PET-MAD-S 1.6 (machine-learned potential) gives the V_Al^× defect (9-fold site) in Ti6Rh7Al16 (space group Fm-3m) (29-atom supercell, elemental reference states) a formation enthalpy of 2.60 eV.

PBEsol gives a (10-10) slab of Sc2AsTe (space group R-3m) (d_slab = 11.3 Å) an electronic density of states near the Fermi level (within about 0.2 eV) of 0.571 states/eV per atom.